Computed values

Q: What does r²SCAN molecular dynamics give for the recoil ejection of Zn from the surface of wz-ZnO(10-10) surface, modified from bare by replacing O with 2 Cl (1.5 nm⁻²) (kick along the outward normal to the Zn atom, which has 2 Zn-O and 2 Zn-Cl bonds to the surface and lies 2.85 Å below the highest atom, 1.34 nm² cell at 0 K, one trajectory after a recoil of 13.85 eV, the departing fragment being the kicked atoms with any ligands that hung on them, less any that have broken away)?
A: The surface-ward force on the departing fragment at 8.43 fs is 3.66 eV/Å, the surface-ward force on the departing fragment at 17.53 fs is 2.95 eV/Å, the surface-ward force on the departing fragment at 25.57 fs is 1.25 eV/Å, the surface-ward force on the departing fragment at 35.45 fs is 1.85 eV/Å, the surface-ward force on the departing fragment at 45.85 fs is 2.82 eV/Å and the surface-ward force on the departing fragment at 55.38 fs is 2.12 eV/Å.

Q: What does r²SCAN molecular dynamics give for the recoil ejection of GeH from the surface of Si0.5Ge0.5(100) with OH on each dimer's Si and H on its Ge, alternating sides along the row (kick along the outward normal to the group GeH as a whole, which has 2 Ge-Ge and 1 Ge-Si bonds to the surface and whose Ge lies 2.09 Å below the highest atom, 1.22 nm² cell at 0 K, one trajectory after a recoil of 8.068 eV, the departing fragment being the kicked atoms with any ligands that hung on them, less any that have broken away)?
A: The surface-ward force on the departing fragment at 138.87 fs is -0.31 eV/Å and the surface-ward force on the departing fragment at 173.37 fs is 0.18 eV/Å.

Task: estimate the r²SCAN molecular dynamics result for the recoil ejection of WO from the surface of half-monolayer O on W(110), (2×1) structure with O in threefold-coordinated hollow sites (WO kicked as a unit along the outward surface normal, shared ligands included, 10 W-W and 2 O-W surface bonds, W 1.20 Å below the topmost atom, 1.13 nm² supercell, T = 0 K, one 10.74 eV recoil trajectory, fragment taken as the kicked atoms with whatever ligands clung to them, less any lost).
Answer: surface-ward force on the departing fragment at 16.56 fs 4.87 eV/Å, surface-ward force on the departing fragment at 34.41 fs 4.28 eV/Å, surface-ward force on the departing fragment at 58.41 fs 4.57 eV/Å, surface-ward force on the departing fragment at 82.41 fs 0.22 eV/Å, surface-ward force on the departing fragment at 112.41 fs 3.08 eV/Å and surface-ward force on the departing fragment at 151.41 fs 0.27 eV/Å

Q: What does r²SCAN molecular dynamics give for the recoil ejection of HfS from the surface of monoclinic HfO2(-111), initially bare, with O replaced by S at 3.1 per nm² (E_kick = 17.27 eV away from the surface along its normal, on HfS as a whole incl. bridging ligands, single run, 4 Hf-O, 1 Hf-S and 1 S-Hf anchoring bonds, Hf 1.48 Å below the topmost atom, 1.31 nm² cell, 0 K, fragment tracked as kicked atoms with attached ligands, dissociated ones removed) (remark: may be off, as the trajectory didn't conserve energy well)?
A: The surface-ward force on the departing fragment at 140.83 fs is 0.25 eV/Å, the surface-ward force on the departing fragment at 182.83 fs is 3.22 eV/Å, the surface-ward force on the departing fragment at 245.82 fs is 0.86 eV/Å and the surface-ward force on the departing fragment at 314.82 fs is 0.47 eV/Å.

Task: estimate the r²SCAN molecular dynamics result for the recoil ejection of GaBr from the surface of OH-terminated a-InGaZnO4, reconstructed, with 5.2 Br/nm² substituted for OH (kick along the outward normal to the group GaBr as a whole with ligands that it shared with its neighbours, which has 4 Ga-O and 1 Br-In bonds to the surface and whose Ga lies 2.33 Å below the highest atom, 1.16 nm² cell at 0 K, one trajectory after a recoil of 16.91 eV, the departing fragment being the kicked atoms with any ligands that hung on them, less any that have broken away) (remark: a learned potential made the glass).
Answer: surface-ward force on the departing fragment at 11.8 fs 5.94 eV/Å, surface-ward force on the departing fragment at 23.8 fs 4.64 eV/Å, surface-ward force on the departing fragment at 37.3 fs 3.70 eV/Å, surface-ward force on the departing fragment at 50.8 fs -0.76 eV/Å, surface-ward force on the departing fragment at 65.8 fs 2.59 eV/Å and surface-ward force on the departing fragment at 80.8 fs 5.42 eV/Å

Task: estimate the r²SCAN molecular dynamics result for the recoil ejection of SiF from the surface of NH2/NH-terminated a-Si3N4, reconstructed, then dosed with HF at 0.9 nm⁻² (centre-of-mass kick of 17.08 eV on SiF along the outward normal, anchored by 3 Si-N bonds, Si 2.60 Å under the highest atom, 1.16 nm² cell, 0 K, one trajectory, fragment defined as the kicked atoms plus attached ligands, excluding any that came off) (remark: a learned potential made the glass).
Answer: surface-ward force on the departing fragment at 6.48 fs 7.55 eV/Å, surface-ward force on the departing fragment at 13.16 fs 8.51 eV/Å, surface-ward force on the departing fragment at 21.65 fs 7.56 eV/Å, surface-ward force on the departing fragment at 33.05 fs 5.75 eV/Å, surface-ward force on the departing fragment at 49.48 fs 1.20 eV/Å and surface-ward force on the departing fragment at 67.75 fs 0.17 eV/Å